Calculations on a substitutional Ni impurity at the Pt site in Pt<sub>2</sub>Si (Fmmm) (+1.2% (110) epitaxial strain, dopant fraction 1/16) with PBEsol yield a substitutional energy of 0.58 eV. With PBEsol, we obtain for Sc2BiTiO6 (R3, #146) a formation energy from the elements of -2.83 eV per atom. With PBEsol, we obtain for Ga substituting for Al (next to 6 Al, 6 Ni and 1 Pt) in PtNi3Al4 (R3) (6.25% Ga) a lattice constant a of 6.580 angstrom, a lattice constant c of 8.115 angstrom, a mean dopant–neighbour distance over the 13 closest atoms of 2.689 angstrom and a change in average atomic volume of 0.036 %. Calculations on PbSn<sub>3</sub>O<sub>8</sub> (Cmmm) with PBEsol yield a V/N of 12.7 Å^3/atom. With PBE+D2, we obtain for a freestanding sheet of MoSeTe (P-3m1) (1 layer thick) (remark: doubtful) an electron affinity χ of 4.17 eV. With PBEsol, we obtain for a neutral Co-on-Ru antisite defect in RuCo<sub>3</sub>Si<sub>4</sub> (R3) (periodic cell with 32 atoms) a net spin magnetisation per cell of 2.018 μB and a maximum site-projected spin moment of 0.305 μB. With PBE, we obtain for Ti<sub>2</sub>CrN<sub>3</sub> (Immm) a magnetic moment per atom of 0.33 μB/atom. Calculations on a sheet of Hf2ZrS6 (C2/m) (1 layer) with PBE+D3(BJ) yield an electron affinity χ of 5.21 eV. Calculations on a (110) film of AlN (about 9 Å thick) with PBE0@PBE yield a calculated E<sub>gap</sub> of 2.98 eV. With PBE, we obtain for ordered KTa<sub>0.5</sub>Nb<sub>0.5</sub>O<sub>3</sub> (Fm-3m) (remark: doubtful: it includes the strain energy of another functional's geometry) a formation energy from the elements of -2.62 eV per atom. Calculations on a freestanding sheet of rhombohedral Bi<sub>2</sub>Se<sub>3</sub> (1 layer thick) with PBE+D3(BJ) yield an energy of cleavage of 0.41 J/m^2. Calculations on the (010) In<sub>2</sub>AlP<sub>3</sub> surface (Imm2) (slab thickness = 6.1 Å) with HSE06@PBE yield a calculated min. direct gap of 1.668 eV. With PBEsol, we obtain for a substitutional Ga impurity at the Ge site in CdGeO<sub>3</sub> (R-3c) (1/8 substitution) a substitutional energy of 0.98 eV. With r2SCAN+D3(BJ), we obtain for a sheet of Sb2Se2Te (R-3m) (2 layers) (remark: doubtful: the k-points may have missed a band edge, or a crossing of bands) an electron affinity χ of 4.62 eV. Calculations on ordered In<sub>0.75</sub>Ga<sub>0.25</sub>Se<sub>0.5</sub>Te<sub>0.25</sub>S<sub>0.25</sub> (P31m) with HSE06@PBE yield a calculated E<sub>gap</sub> of 1.00 eV. Calculations on HfZr<sub>2</sub>N<sub>3</sub> (P-3m1) with LDA yield a formation energy from the elements of -2.20 eV per atom. Calculations on a neutral N vacancy (site 3 of 4) in InGaAl2N4 (Pm) (32-atom cell) with PBEsol yield an average outward movement of the atoms coordinating the defect site of -0.008 angstrom and a largest atomic shift in the host crystal of 0.385 angstrom. With RPBE, we obtain for Cu substituting for Zn (site 2 of 3) in CdZn3O4 (P3m1) (1 in 12) a net spin magnetisation per cell of 1 μB and a maximum site-projected spin moment of 0.544 μB. Calculations on YPtSb (F-43m) with LDA (remark: doubtful: the result may owe much to the strain of another method's geometry) yield a calculated E<sub>gap</sub> (HOMO-LUMO) of 0.000 eV. Calculations on the (110) TiPd<sub>2</sub>Zn surface (P4/mmm) (slab thickness = 4.6 Å) with PET-OMAD-S (machine-learned potential) yield an E<sub>surf</sub> of 1.34 J/m^2. Calculations on a sheet of Janus SnSSe (P3m1) (4 layers) with PBE+D3(BJ) yield an energy of cleavage of 0.37 J/m^2. Experiment gives GaP (F-43m) an ionisation energy of 5.83 eV (photothreshold). With HSE06@PBE, we obtain for the (11-20) 2H-GaP surface (slab thickness = 7.8 Å) an ionization energy of 5.98 eV. With PBE+D3(BJ), we obtain for a substitutional O impurity at the S site (site 2 of 2) in 4H-SnS<sub>2</sub> (1/16 substitution) a substitutional energy of -1.10 eV. With AM05+U, we obtain for a substitutional Sn impurity at the In site in YInAlGaO<sub>6</sub> (R3) (1/4 substitution) a maximum site-projected spin moment of 0.305 μB. With PBEsol, we obtain for a neutral missing Hg atom (site 2 of 2) in ordered Cd<sub>0.5</sub>Hg<sub>0.5</sub>Te (R3m) (32-atom host supercell, chemical potentials taken from the elemental phases) a ΔE<sub>f</sub> of 1.61 eV. With PBEsol, we obtain for InBAl<sub>2</sub>Sb<sub>2</sub>P<sub>2</sub> (Pmm2) a V/N of 22.8 Å^3/atom. With r2SCAN, we obtain for a substitutional S impurity at the N site in Zr<sub>2</sub>N (P4<sub>2</sub>/mnm) (1/8 substitution) a DOS near E<sub>F</sub> (about ±0.4 eV) of 0.439 states/eV per atom. Calculations on the (11-20) Sn<sub>2</sub>GeSeTe<sub>2</sub> surface (P3m1) (slab thickness = 6.5 Å) with PBEsol (remark: doubtful: it includes the strain energy of another functional's geometry) yield an E<sub>surf</sub> of 0.40 J/m^2. With PBE+D4, we obtain for a neutral missing O atom (next to 3 Al and 1 Zn) in ordered Mg<sub>0.5</sub>Zn<sub>0.5</sub>Al<sub>2</sub>O<sub>4</sub> (F-43m) (28-atom host supercell, chemical potentials taken from the elemental phases) (remark: doubtful: it includes the strain energy of another functional's geometry) a ΔE<sub>f</sub> of 5.83 eV. Calculations on GeCSi<sub>3</sub> (Cm) with GFN1-xTB (tight binding) yield a V/N of 17.7 Å^3/atom. Calculations on the (11-20) wurtzite CdTe surface (P6<sub>3</sub>mc) (slab thickness = 9.3 Å) with revPBE+D3(BJ) (remark: doubtful: it includes the strain energy of another functional's geometry) yield an E<sub>surf</sub> of 0.39 J/m^2. In experiments on bulk ScN (Fm-3m), the band gap is 0.9 eV. With HSE06+D3(BJ), we obtain for the (001) B1 ScN surface (slab thickness = 6.8 Å) a calculated E<sub>gap</sub> of 1.20 eV.